* trigonal Y3Bi2Te (P-3m1): r²SCAN+rVV10 imaginary dielectric function ε2 (interband only) at 0.5 eV 3.1, imaginary dielectric function ε2 (interband only) at 0.75 eV 0.92, imaginary dielectric function ε2 (interband only) at 1 eV 1.8, imaginary dielectric function ε2 (interband only) at 1.25 eV 4.0, imaginary dielectric function ε2 (interband only) at 1.5 eV 4.7, imaginary dielectric function ε2 (interband only) at 2 eV 8.7
* tetragonal ErNi2B2C (I4/mmm): DFT (r2SCAN) imaginary dielectric function ε2 (interband only) at 0.5 eV 14, imaginary dielectric function ε2 (interband only) at 0.75 eV 19, imaginary dielectric function ε2 (interband only) at 1 eV 23, imaginary dielectric function ε2 (interband only) at 1.25 eV 19, imaginary dielectric function ε2 (interband only) at 1.5 eV 18, imaginary dielectric function ε2 (interband only) at 2 eV 17
* tetragonal ErRh4B4 (erbium rhodium boride) (I4_1/acd): DFT (r2SCAN) imaginary dielectric function ε2 (interband only) at 3 eV 14, imaginary dielectric function ε2 (interband only) at 5 eV 7.8
* ScHfIn2 (P4/mmm): DFT (r2SCAN) imaginary dielectric function ε2 (interband only) at 0.5 eV 38, imaginary dielectric function ε2 (interband only) at 0.75 eV 33, imaginary dielectric function ε2 (interband only) at 1 eV 17, imaginary dielectric function ε2 (interband only) at 1.25 eV 15, imaginary dielectric function ε2 (interband only) at 1.5 eV 15, imaginary dielectric function ε2 (interband only) at 2 eV 16
* hexagonal BaMn2Ga9 (P6/mmm): DFT (r2SCAN) imaginary dielectric function ε2 (interband only) at 3 eV 19, imaginary dielectric function ε2 (interband only) at 5 eV 8.6
* BaCuIn3 (I4mm): DFT (r2SCAN) imaginary dielectric function ε2 (interband only) at 3 eV 13, imaginary dielectric function ε2 (interband only) at 5 eV 4.8
* orthorhombic Pd3Ag3Au2 (Immm): DFT (r2SCAN) imaginary dielectric function ε2 (interband only) at 3 eV 10, imaginary dielectric function ε2 (interband only) at 5 eV 4.5
* rhombohedral Au2In3Sn (R3m): DFT (r2SCAN) imaginary dielectric function ε2 (interband only) at 0.5 eV 85, imaginary dielectric function ε2 (interband only) at 0.75 eV 33, imaginary dielectric function ε2 (interband only) at 1 eV 21, imaginary dielectric function ε2 (interband only) at 1.25 eV 20, imaginary dielectric function ε2 (interband only) at 1.5 eV 26, imaginary dielectric function ε2 (interband only) at 2 eV 36
* rhombohedral YRh4Al3 (R-3m): DFT (r2SCAN) imaginary dielectric function ε2 (interband only) at 3 eV 11, imaginary dielectric function ε2 (interband only) at 5 eV 7.7
* SC16 gallium(III) arsenide: DFT (r2SCAN) imaginary dielectric function ε2 (interband only) at 3 eV 21, imaginary dielectric function ε2 (interband only) at 5 eV 15
* monoclinic Sc6SbP2S3 (C2/m): DFT (r2SCAN) imaginary dielectric function ε2 (interband only) at 0.5 eV 44, imaginary dielectric function ε2 (interband only) at 0.75 eV 16, imaginary dielectric function ε2 (interband only) at 1 eV 6.5, imaginary dielectric function ε2 (interband only) at 1.25 eV 5.5, imaginary dielectric function ε2 (interband only) at 1.5 eV 5.1, imaginary dielectric function ε2 (interband only) at 2 eV 6.4
* hexagonal Cu6GaSi (P-6m2): DFT (r2SCAN) imaginary dielectric function ε2 (interband only) at 0.5 eV 113, imaginary dielectric function ε2 (interband only) at 0.75 eV 43, imaginary dielectric function ε2 (interband only) at 1 eV 16, imaginary dielectric function ε2 (interband only) at 1.25 eV 8.8, imaginary dielectric function ε2 (interband only) at 1.5 eV 6.3, imaginary dielectric function ε2 (interband only) at 2 eV 4.4